{"formula": "LaYSiO₄CN₂", "sg": "P2₁/c, #14", "xc": "r2SCAN meta-GGA", "volume per atom [Å³ per atom]": 12.7}
{"formula": "intermetallic Hf₂Zn", "sg": "I4/mmm, #139", "xc": "r2SCAN meta-GGA", "ρ_calc [g/cm^3]": 11.98, "energy relative to competing phases [meV atom⁻¹]": -14, "cohesive energy of the solid [eV atom⁻¹]": 4.93, "DOS(EF) [per eV per atom]": 0.67}
{"formula": "ordered Mg₀.₅Cd₀.₅Se", "sg": "P-4m2, #115", "case": "N_Se", "xc": "the study of a defect (r²SCAN+rVV10, along one configuration coordinate)", "full width at half-maximum (FWHM) of the defect-related PL band at room temperature [eV]": 0.32, "Huang–Rhys parameter S of the defect center": 10.0}
{"formula": "intermetallic Ta₆Mo", "sg": "C2/m, #12", "xc": "r²SCAN+rVV10", "B0 [GPa]": 214}
{"formula": "NiZnSi₂O₆", "sg": "C2/c, #15", "xc": "HSE06 hybrid DFT", "computed direct band gap [eV]": 5.28, "ρ_calc [g/cm^3]": 4.21, "energy relative to competing phases [meV atom⁻¹]": 28}
{"formula": "Fe3Sn2", "sg": "R-3m", "xc": "DFT (PBEsol)", "formation energy from the elements [eV atom⁻¹]": -0.01}
{"formula": "Li2Sc2B2TeO10", "sg": "P21/c", "xc": "r2SCAN meta-GGA", "computed band gap Eg [eV]": 4.15}
{"formula": "intermetallic LaCu₂Bi₂", "sg": "P4/nmm, #129", "case": "without spin polarization", "xc": "r²SCAN+rVV10", "ρ_calc [g/cm^3]": 9.67, "cohesive energy of the solid [eV atom⁻¹]": 3.87, "DOS(EF) [per eV per atom]": 0.27}
{"formula": "scandium indium oxide Sc₆In₂O", "sg": "P-3m1, #164", "xc": "r²SCAN+rVV10", "B0 [GPa]": 83}
{"formula": "10H-silicon carbide", "sg": "P3m1, #156", "case": "Znᵢ", "xc": "the study of a defect (r²SCAN, against HSE06's band edges)", "defect formation energy E_f (EF at midgap, most favorable chemical potentials) [eV]": 6.15, "interstitial E_f at EF = Eg/2 (elemental chemical potential) [eV]": 6.15}
{"formula": "LiCe3S6", "sg": "Cmc21", "xc": "r²SCAN+rVV10", "B0 [GPa]": 66}
{"formula": "intermetallic Tb₂AgZn", "sg": "P4/mmm, #123", "case": "(103) facet", "xc": "r²SCAN+rVV10", "γ_surf [J/m^2]": 1.42}
{"formula": "Ni₂TbGeP", "sg": "I4mm, #107", "xc": "r2SCAN meta-GGA", "B0 [GPa]": 144}
{"formula": "intermetallic CeNi₂Al₃", "sg": "P6/mmm, #191", "xc": "r2SCAN meta-GGA", "B0 [GPa]": 115}
{"formula": "intermetallic BaMg₉Ag₂", "sg": "I4₁/amd, #141", "xc": "r2SCAN meta-GGA", "ρ_calc [g/cm^3]": 3.30, "energy relative to competing phases [meV atom⁻¹]": -15, "cohesive energy of the solid [eV atom⁻¹]": 2.07, "DOS(EF) [per eV per atom]": 0.48}
{"formula": "intermetallic Li₅MgPb₃", "sg": "P3m1, #156", "xc": "r2SCAN meta-GGA", "volume per atom [Å³ per atom]": 21.3}
{"formula": "Cu15Ge4", "sg": "I-43d", "xc": "r2SCAN meta-GGA", "total magnetic moment per atom [Bohr magnetons per atom]": 0.00}
{"formula": "titanium(IV) carbonate (Ti(CO₃)₂)", "sg": "P2₁/c, #14", "case": "without spin polarization", "xc": "r2SCAN meta-GGA", "ρ_calc [g/cm^3]": 2.67, "cohesive energy of the solid [eV atom⁻¹]": 6.08}
{"formula": "rhodium germanide Rh₂Ge₃", "sg": "P6₃/mmc, #194", "case": "(20-21) facet", "xc": "r2SCAN meta-GGA", "γ_surf [J/m^2]": 1.17}
{"formula": "Bi2CuO4", "sg": "P4/ncc", "case": "neutral O vacancy, O-rich", "xc": "r2SCAN meta-GGA", "ΔEf [eV]": 3.27}
{"formula": "intermetallic Ba₂NiSn₆", "sg": "P-3m1, #164", "case": "(0001) facet, without spin polarization", "xc": "r2SCAN meta-GGA", "work function [eV]": 3.29}
{"formula": "inverse Heusler Fe2CoSi", "sg": "F-43m", "case": "(110) surface", "xc": "RPBE", "E_ads(H) from RPBE [eV]": -0.674, "E_ads of CO (RPBE) [eV]": -1.74, "RPBE ΔΔE_ads (H − CO) [eV]": 1.07}
{"formula": "Mg₃TeSe₂", "sg": "P-3m1, #164", "xc": "r²SCAN+rVV10", "formation energy from the elements [eV atom⁻¹]": -1.28}
{"formula": "Zn₂SiS₄", "sg": "I-42m, #121", "xc": "r2SCAN meta-GGA", "ε∞ (r2SCAN)": 5.18}
{"formula": "O3-type potassium chromite", "xc": "HSE06 hybrid DFT", "computed band gap Eg [eV]": 4.79}
{"formula": "lanthanum tungsten oxide La₆WO₁₂", "sg": "R-3, #148", "xc": "DD-r²SCANH with spin-orbit coupling", "computed band gap Eg [eV]": 5.29}
{"formula": "titanium vanadium oxide Ti₂VO₅", "sg": "Cmcm, #63", "case": "(023) facet", "xc": "r2SCAN meta-GGA", "γ_surf [J/m^2]": 0.95}
{"formula": "Ti2N", "sg": "P4/mmm", "xc": "r2SCAN meta-GGA", "rigidity modulus [GPa]": 123, "Young's modulus of elasticity [GPa]": 310}
{"formula": "iron aluminum silicide FeAl₃Si₂", "sg": "Pbcn, #60", "case": "Clᵢ", "xc": "r2SCAN meta-GGA", "binding energy of a single interstitial Cl atom [eV]": -1.21, "ΔV_rel(Cl_i) [Å^3]": 22.5, "ΔM_tot of the cell on adding one Cl atom [μ_B]": 0.00}
{"formula": "Nb2C", "sg": "P-3m1", "case": "dilute Os solute", "xc": "r2SCAN meta-GGA", "enthalpy of solution of Os substituting for Nb [eV]": 1.08, "enthalpy of solution of Os substituting for Nb at the solubility limit [eV]": 1.56, "relaxation volume of Os on the Nb site [Å^3]": -4.8, "Os_Nb–vacancy binding energy [eV]": 0.77}
{"formula": "sodium indium telluride NaInTe₂", "sg": "Ibam, #72", "xc": "HSE06 hybrid DFT", "total magnetic moment per atom [Bohr magnetons per atom]": 0.00}
{"formula": "iron germanide Fe₇Ge", "sg": "I4/mmm, #139", "case": "(101) facet", "xc": "r2SCAN meta-GGA", "work function [eV]": 4.34}